Simulation summary

r2SCAN gives aluminum vanadate (AlVO₄) (P3₁21, no. 152) a formation enthalpy of -2.84 eV per atom.
r2SCAN predicts that spinel cadmium indate (Fd3̄m, no. 227) (without spin polarization) has a formation enthalpy of -1.70 eV per atom.